Computed values

When Ba2AuP (space group P21/m) is calculated with r2SCAN+rVV10, the shear modulus is 17 GPa and the Young's modulus is 45 GPa.
When Nb5SeS4 (space group P-6m2) is calculated with DFT (PBEsol), the magnetic moment is 0.0 μB/atom.
When orthorhombic AlGe₅Ni₃Zn (space group Immm, #71) is calculated with DFT (r2SCAN), the mean linear thermal expansion at 300 K in the full quasi-harmonic approximation by r2SCAN is 16.5 10⁻⁶/K, the share of the positive part of the expansion at 300 K that modes with a negative Grüneisen parameter cancel, by r2SCAN is 0.00 % and the mismatch between 21 × 10⁻⁶/K and the mean linear thermal expansion at 300 K by r2SCAN is 5.9 10⁻⁶/K.
When orthorhombic Al₂Ca₃Sb₄ (space group Pnnm, #58) (temperature: 900, bands: hse06, carriers: holes, doping: 19) is calculated with AMSET without the carriers' screening of phonons (r2SCAN's bands fitted to HSE06's, with spin-orbit coupling), the Seebeck coefficient with 10¹⁹ holes per cm³ at 900 K by AMSET is 243 μV/K, the peak power factor with holes at 900 K by AMSET is 4.5 μW/(cm K²), the peak power factor with holes at 900 K by AMSET along the best axis is 7.5 μW/(cm K²), the ratio of the best axis's peak power factor with holes at 900 K by AMSET to the worst axis's at that doping is 7.7 and the peak figure of merit with holes at 900 K for an assumed lattice is 0.32.
We ran r2SCAN+rVV10 on trigonal Ir₆Li₃Mo₂Sc (space group P3̄m1, #164) and found that its volume is 14 Å³/atom.
We ran hybrid DFT (HSE06) on K4(O2)Br2 (space group I4/mmm) and found that its theoretical least direct gap is 3.38 eV.
When monoclinic BeGeMgN₄Si (space group Pc, #7) is calculated with DD-r2SCANH with spin-orbit coupling, the excess of the least direct gap over the band gap by DD-r2SCANH is 0.05 eV.
When orthorhombic AsCuTe₂ (space group Pnma, #62) is calculated with HSE06+D3, the volume is 25 Å³/atom.
When MgZnSi2P4 (space group P2221) is calculated with r2SCAN+rVV10 for the defects, against the other code's G0W0 band edges, the p-type doping limit above G0W0's valence-band top is 0.87 eV and the n-type doping limit below G0W0's conduction-band bottom is -0.37 eV.
We ran hybrid DFT (HSE06) on dimorphite (As₄S₃) and found that its theoretical least direct gap is 2.71 eV.
When rhombohedral InO₂Y (space group R3m, #160) is calculated with DFT (r2SCAN), the volume is 18 Å³/atom.
When monoclinic Hf₃N₁₂Sc₈Ta (space group C2, #5) is calculated with DFT (r2SCAN), the formation energy is -2.1 eV/atom.
When HfTiGeO6 (space group P21/c) is calculated with hybrid DFT (HSE06), the theoretical least direct gap is 4.76 eV.
When MnVO4 (space group C2/m) is calculated with a learned potential, harmonic, on a structure that the potential relaxed and DFT didn't, the lowest optical phonon at Γ (negative if imaginary) by a learned potential is 110 cm⁻¹, the highest phonon at Γ without the LO shift by a learned potential is 972 cm⁻¹, the lowest phonon among the waves that double the cell (negative if imaginary) by a learned potential is 53 cm⁻¹, the most imaginary phonon (negative, or 0 if there is none) by a learned potential is 0 cm⁻¹, the top of the phonon spectrum by a learned potential is 1017 cm⁻¹ and the mean phonon frequency by a learned potential is 407 cm⁻¹.
When orthorhombic B₄NbY (space group Pbam, #55) is calculated with DFT (r2SCAN), the phonon-limited resistivity at 300 K along the best direction in r2SCAN, with any correction for spin-orbit coupling is 29.75 μΩ cm.
When cubic CrZn₇ (space group Fm3̄m, #225) (double counting: fixed, bands: r2scan, kelvin: 600) is calculated with r2SCAN+DMFT at 600 K with a fixed double counting, the resistivity's change with a tenth of the assumed scattering rate is 37 % and the paramagnet's electronic thermal conductivity at 600 K by DMFT is 17.2 W/(m K).